First-principles data

According to PBE+D3(BJ), a sheet of InTe in P63/mmc (1 layer) has an electron affinity χ of 3.86 eV.
According to LDA, the (100) surface plane of ThCr2Si2-type BaPd2As2 (slab thickness = 6.7 Å) (remark: doubtful: it includes the strain energy of another functional's geometry) has a specific surface energy of 1.02 J/m^2.
At the PBE+D3(BJ) level, Bi4Sb3AsSe6Te6 in Pm shows an average nearest-neighbor distance around Sb (CN = 6) of 2.990 Å and an average nearest-neighbor distance around As (CN = 6) of 2.885 Å.
At the SCAN level, the (11-20) surface plane of SnGeSi4 in P3m1 (hydrogen-terminated film, 8.1 Å thick) shows an IP of 4.83 eV.
According to r2SCAN, a neutral native Ta interstitial in M'-type YTaO4 (24-atom supercell) has a total magnetization of the cell of 1 Bohr magnetons and a largest on-site spin moment of 0.338 Bohr magnetons.
At the LDA level, Ni substituting for Co in V3Co in Pm-3n (1 in 8) shows a DOS within ~0.4 eV of EF of 1.067 states/eV per atom.
At the PBE level, the (100) surface plane of WTiO4 in Imm2 (slab thickness = 8.0 Å) shows an IP of 3.65 eV.
At the LDA level, P replacing Se (site 1 of 4) in NbW3Se8 in Pmm2 (12.5% P substitution) shows a DOS within ~0.4 eV of EF of 0.476 states/eV per atom.
At the PBE+D3(BJ) level, MnFeSeTe in Pmm2 shows a unit cell dimension a of 3.558 Å, a cell length b of 3.596 Å, a lattice parameter c of 6.016 Å, a density of 6.847 g cm⁻³, an average nearest-neighbor distance ⟨dNN⟩ of 2.431 Å and a mean layer spacing of 6.016 Å.
At the SevenNet-l3i5 (machine-learned potential) level, As replacing Si (5-fold site) in CaIn2Si2 in P2 (1-in-12 replacement) shows an energy of substitution of -1.22 eV.
At the PBE level, a neutral Ge vacancy (site 2 of 6) in Ge6Si in C2/m (56-atom supercell) shows a calculated energy of the lowest unoccupied state relative to the highest occupied state of 0.000 eV.
According to SevenNet-l3i5 (machine-learned potential), a neutral Ge vacancy (site 1 of 4) in Si3CGe2 in P3m1 (36-atom simulation cell, with respect to the elemental phases) has a formation energy of 0.30 eV.
According to SCAN, a 2D sheet of 2H-WTe2 (layer count 2) has an electron affinity χ of 3.64 eV.
According to LDA, Zn replacing In (next to 1 As and 3 P) in In6P5As in C222 (1-in-12 replacement) has a calculated largest gap near EF of 0.314 eV and a calculated energy of the lowest unoccupied state relative to the highest occupied state of 0.000 eV.
At the MACE-MPA-0 (machine-learned potential) level, Sc replacing Ti in Hf2TiSe6 in P-3m1 (1-in-4 replacement) (remark: doubtful: it includes the strain energy of another functional's geometry) shows an energy of substitution of -0.77 eV.
According to MACE-MPA-0 (machine-learned potential), a neutral Zn vacancy in Zr4ZnGeC2 in P-6m2 (32-atom simulation cell, with respect to the elemental phases) has a formation energy of 1.51 eV.
At the PBEsol level, a thin film exposing the (100) face of ThCu2Ge2 (approximately 8 Å thick, indexed in the unit cell of the ordered structure) shows a unit cell dimension a of 4.144 Å, a cell length b of 9.972 Å, an average nearest-neighbor distance ⟨dNN⟩ of 2.529 Å and a thickness between the outermost atoms of 6.526 Å.
According to r2SCAN, the (010) surface plane of HfWO4 in Cmmm (slab thickness = 7.0 Å) (remark: doubtful: it includes the strain energy of another functional's geometry) has a specific surface energy of 0.97 J/m^2.
At the optB86b-vdW level, the (111) surface of L12 TiZn3 in Pm-3m (17.8 Å film) shows an E_vac − EF of 4.08 eV.
According to PBE, the (010) surface plane of orthorhombic CaCl2 in Pnnm (slab thickness = 6.5 Å) has an electron affinity χ of 2.50 eV.
At the PBEsol level, the (110) surface plane of rock-salt MgS in Fm-3m (slab thickness = 7.3 Å) shows an IP of 5.23 eV.
At the HSE06@PBE level, the (010) surface plane of ordered Hf0.5Zr0.5O2 in Pmmn (slab thickness = 5.4 Å) shows a calculated band-gap energy of 4.31 eV.
According to HSE06@PBE, a neutral W-on-Mo antisite in WMoS2Te2 in P3m1 (24-atom cell) has a calculated largest gap near EF of 0.863 eV and a calculated energy of the lowest unoccupied state relative to the highest occupied state of 0.863 eV.
According to PBE, Sn4S6TeSe in Cm has a ΔHf of -0.30 eV/atom.